Simulation summary

* Gd2Pd3Pt3 in #229: r²SCAN (remark: the crystal is unstable) energy to give off solid Gd 2.98 eV per atom
* Gd2Pd2Pt5 in C2: r²SCAN energy to give off solid Gd 3.44 eV per atom
* Gd3Pd4 in #148: r²SCAN energy to give off solid Gd 0.90 eV per atom